gaseous C2H5F, name: fluoroethane by G0W0@ωB97X-D3(BJ)//ωB97X-D3(BJ) -> binding energy of occupied level 7, counted from the highest, with levels of like energy grouped 17.4 eV
gaseous Nb(O)H, name: hydridooxoniobium by G0W0@ωB97X-D3(BJ)//ωB97X-D3(BJ) (remark: not checked against measurements) -> binding energy of occupied level 7, counted from the highest, with levels of like energy grouped 26.9 eV
gaseous GeH2(vinyl), name: dihydrido(vinyl)germanium by G0W0@ωB97X-D3(BJ)//ωB97X-D3(BJ) (remark: not checked against measurements) -> binding energy of occupied level 7, counted from the highest, with levels of like energy grouped 14.3 eV, binding energy of occupied level 8, counted from the highest, with levels of like energy grouped 15.7 eV, binding energy of occupied level 9, counted from the highest, with levels of like energy grouped 17.3 eV, binding energy of occupied level 10, counted from the highest, with levels of like energy grouped 17.8 eV, binding energy of occupied level 11, counted from the highest, with levels of like energy grouped 19.4 eV, binding energy of occupied level 12, counted from the highest, with levels of like energy grouped 19.6 eV
gaseous CoF2(OH), name: difluoro(hydroxo)cobalt by G0W0@ωB97X-D3(BJ)//ωB97X-D3(BJ) (remark: not checked against measurements) -> binding energy of occupied level 7, counted from the highest, with levels of like energy grouped 14.3 eV, binding energy of occupied level 8, counted from the highest, with levels of like energy grouped 14.6 eV, binding energy of occupied level 9, counted from the highest, with levels of like energy grouped 14.6 eV, binding energy of occupied level 10, counted from the highest, with levels of like energy grouped 15.1 eV, binding energy of occupied level 11, counted from the highest, with levels of like energy grouped 15.3 eV, binding energy of occupied level 12, counted from the highest, with levels of like energy grouped 15.7 eV
gaseous GeHF2Cl, name: chlorodifluorogermane by G0W0@ωB97X-D3(BJ)//ωB97X-D3(BJ) -> binding energy of occupied level 7, counted from the highest, with levels of like energy grouped 16.4 eV, binding energy of occupied level 8, counted from the highest, with levels of like energy grouped 16.8 eV, binding energy of occupied level 9, counted from the highest, with levels of like energy grouped 17.0 eV
gaseous Rh(SiH3)(CO), name: carbonyl(silyl)rhodium by G0W0@ωB97X-D3(BJ)//ωB97X-D3(BJ) (remark: not checked against measurements) -> binding energy of occupied level 7, counted from the highest, with levels of like energy grouped 12.5 eV, binding energy of occupied level 8, counted from the highest, with levels of like energy grouped 15.5 eV, binding energy of occupied level 9, counted from the highest, with levels of like energy grouped 15.6 eV, binding energy of occupied level 10, counted from the highest, with levels of like energy grouped 17.6 eV, binding energy of occupied level 11, counted from the highest, with levels of like energy grouped 18.7 eV, binding energy of occupied level 12, counted from the highest, with levels of like energy grouped 34.3 eV
gaseous TaMeCl, name: chloro(methyl)tantalum by G0W0@ωB97X-D3(BJ)//ωB97X-D3(BJ) (remark: not checked against measurements; a ground state's spin is unsure) -> binding energy of occupied level 7, counted from the highest, with levels of like energy grouped 21.9 eV, binding energy of occupied level 8, counted from the highest, with levels of like energy grouped 24.4 eV
gaseous LaOBr, name: bromooxolanthanum by G0W0@ωB97X-D3(BJ)//ωB97X-D3(BJ) (remark: not checked against measurements) -> binding energy of occupied level 7, counted from the highest, with levels of like energy grouped 21.5 eV, binding energy of occupied level 8, counted from the highest, with levels of like energy grouped 22.2 eV, binding energy of occupied level 9, counted from the highest, with levels of like energy grouped 25.9 eV, binding energy of occupied level 10, counted from the highest, with levels of like energy grouped 28.6 eV
gaseous MoF4Cl2, name: dichlorotetrafluoromolybdenum by G0W0@ωB97X-D3(BJ)//ωB97X-D3(BJ) (remark: not checked against measurements) -> binding energy of occupied level 7, counted from the highest, with levels of like energy grouped 16.2 eV, binding energy of occupied level 8, counted from the highest, with levels of like energy grouped 16.2 eV, binding energy of occupied level 9, counted from the highest, with levels of like energy grouped 17.3 eV, binding energy of occupied level 10, counted from the highest, with levels of like energy grouped 18.2 eV, binding energy of occupied level 11, counted from the highest, with levels of like energy grouped 18.3 eV, binding energy of occupied level 12, counted from the highest, with levels of like energy grouped 19.1 eV
gaseous MnH(CO)5, name: pentacarbonylhydridomanganese by G0W0@ωB97X-D3(BJ)//ωB97X-D3(BJ) (remark: not checked against measurements) -> binding energy of occupied level 7, counted from the highest, with levels of like energy grouped 16.0 eV, binding energy of occupied level 8, counted from the highest, with levels of like energy grouped 16.5 eV, binding energy of occupied level 9, counted from the highest, with levels of like energy grouped 17.3 eV, binding energy of occupied level 10, counted from the highest, with levels of like energy grouped 19.1 eV, binding energy of occupied level 11, counted from the highest, with levels of like energy grouped 20.0 eV, binding energy of occupied level 12, counted from the highest, with levels of like energy grouped 35.1 eV
gaseous Hf(iPr)Cl3, name: trichloro(isopropyl)hafnium by G0W0@ωB97X-D3(BJ)//ωB97X-D3(BJ) (remark: not checked against measurements) -> binding energy of occupied level 7, counted from the highest, with levels of like energy grouped 13.2 eV, binding energy of occupied level 8, counted from the highest, with levels of like energy grouped 13.8 eV, binding energy of occupied level 9, counted from the highest, with levels of like energy grouped 14.0 eV, binding energy of occupied level 10, counted from the highest, with levels of like energy grouped 14.5 eV, binding energy of occupied level 11, counted from the highest, with levels of like energy grouped 15.3 eV, binding energy of occupied level 12, counted from the highest, with levels of like energy grouped 15.8 eV
gaseous BMe3(SMe2), name: (dimethyl sulfide)trimethylboron by G0W0@ωB97X-D3(BJ)//ωB97X-D3(BJ) -> binding energy of occupied level 7, counted from the highest, with levels of like energy grouped 13.7 eV, binding energy of occupied level 8, counted from the highest, with levels of like energy grouped 14.0 eV, binding energy of occupied level 9, counted from the highest, with levels of like energy grouped 14.7 eV, binding energy of occupied level 10, counted from the highest, with levels of like energy grouped 15.1 eV, binding energy of occupied level 11, counted from the highest, with levels of like energy grouped 15.5 eV, binding energy of occupied level 12, counted from the highest, with levels of like energy grouped 16.2 eV
gaseous VBr, name: vanadium monobromide by G0W0@ωB97X-D3(BJ)//ωB97X-D3(BJ) (remark: not checked against measurements) -> binding energy of occupied level 7, counted from the highest, with levels of like energy grouped 10.9 eV, binding energy of occupied level 8, counted from the highest, with levels of like energy grouped 22.3 eV